DFT results

PtPdSi2 in Pmn21, (100) surface, 5.3 Å film by PBEsol → γ_surf 1.64 J/m2
low cristobalite (SiO₂), (100) slab, 5.1-Å-thick slab by SevenNet-0+D3(BJ) (machine-learned potential) → γ_surf 0.82 J/m2 [expt.: SiO2 (phase not stated): mean surface energy 0.307 J/m² (silica)]
(110)-oriented antifluorite K₂O surface in No. 225, 4.5-Å-thick slab by r²SCAN → γ_surf 0.33 J/m2
hcp Pt in P63/mmc, (11-20) surface, 8.3 Å film by RPBE (remark: doubtful: it includes the strain energy of another functional's geometry) → γ_surf 1.84 J/m2 [expt.: Pt (phase not stated): mean surface energy 2.28 J/m² (at melting point)]
(110)-oriented CoNi₂Al₃ surface in No. 123, 6.0-Å-thick slab by PBEsol → γ_surf 2.01 J/m2
(11-20)-oriented hcp Ag surface in No. 194, 7.3-Å-thick slab by rev-vdW-DF2 (remark: doubtful: it includes the strain energy of another functional's geometry) → γ_surf 1.14 J/m2 [expt.: Ag (Fm-3m): mean surface energy 1.1 J/m²]
HfO2 in Pbca, (001) surface, 15.2 Å film by PET-OMAD-S (machine-learned potential) → γ_surf 1.72 J/m2
SbVTe4 in Pmn21, (100) surface, 7.2 Å film by PBEsol → γ_surf 0.31 J/m2
(001)-oriented ordered Ge₀.₅Si₀.₅O₂ surface in No. 113, 5.6-Å-thick slab by PBE (remark: doubtful: it includes the strain energy of another functional's geometry) → γ_surf 0.60 J/m2
(110)-oriented ordered Sc₀.₅In₀.₅N surface in No. 123, 4.5-Å-thick slab by SevenNet-0 (machine-learned potential) → γ_surf 0.81 J/m2
(11-20)-oriented ZrTaNb₂N₄ surface in No. 156, 6.0-Å-thick slab by PET-MAD-S 1.6 (machine-learned potential) → γ_surf 2.60 J/m2
CaMnCoP2 in I-4m2, (100) surface, 5.7 Å film by PBEsol (remark: doubtful) → γ_surf 2.03 J/m2
(100)-oriented TiNbO₄ surface in No. 65, 13.2-Å-thick slab by LDA (remark: doubtful: it includes the strain energy of another functional's geometry) → γ_surf 1.06 J/m2
(100)-oriented CoCu surface in No. 12, 12.3-Å-thick slab by PBE → γ_surf 1.53 J/m2
(110)-oriented ordered Zr₀.₅Ti₀.₅N surface in No. 123, 6.6-Å-thick slab by PET-OMat-S (machine-learned potential) → γ_surf 1.05 J/m2
Ni2GaSb in Pmn21, (100) surface, 7.3 Å film by PBEsol → γ_surf 1.36 J/m2
WMoGe2Si2 in C2/m, (110) surface, 9.0 Å film by PBEsol → γ_surf 2.07 J/m2
(100)-oriented NiFe surface in No. 129, 7.5-Å-thick slab by PBE → γ_surf 2.35 J/m2
(010)-oriented ordered Sn₀.₅Ge₀.₅O₂ surface in No. 18, 7.7-Å-thick slab by PBE+D3(BJ) (remark: doubtful: it includes the strain energy of another functional's geometry) → γ_surf 1.65 J/m2
(11-20)-oriented BeZn₂SSe₂ surface in No. 156, 3.8-Å-thick slab by PBEsol → γ_surf 0.28 J/m2
(100)-oriented CoPd surface in No. 59, 7.9-Å-thick slab by PBEsol → γ_surf 2.13 J/m2
(0001)-oriented D019 Ti₃Sn surface in No. 194, 9.4-Å-thick slab by PBE (remark: doubtful: it includes the strain energy of another functional's geometry) → γ_surf 1.51 J/m2
FeCl2 in P42/mnm, (100) surface, 5.9 Å film by LDA (remark: not the ground state) → γ_surf 0.34 J/m2
(110)-oriented FeAl surface in No. 221, 10.1-Å-thick slab by LDA (VWN) (remark: doubtful: it includes the strain energy of another functional's geometry) → γ_surf 2.53 J/m2